Task: estimate the r²SCAN result for Mg14AlBi in P-6m2.
Answer: incompressibility 42 GPa

Task: estimate the full matrix elements in PBEsol, on HSE06's bands result for YAlCO in P63mc.
Answer: hole mobility calculated with full matrix elements 41 cm2/V·s